DFT results

| Formula | Space group | Theory | Reuss-averaged bulk modulus B<sub>R</sub> at room temperature (ML potential) [GPa] |
|---|---|---|---|
| Hf<sub>6</sub>C<sub>5</sub> | C2/m, No. 12 | a learned potential, Reuss's bound at 300 K, on a structure that the potential relaxed and DFT didn't | 207.1 |
| Sc<sub>4</sub>As<sub>3</sub>Se | Cmmm, No. 65 | a learned potential, Reuss's bound at 300 K, on a structure that the potential relaxed and DFT didn't | 92.4 |
| CaFe2O4-type SrY<sub>2</sub>O<sub>4</sub> | - | a learned potential, Reuss's bound at 300 K, on a structure that the potential relaxed and DFT didn't | 120.4 |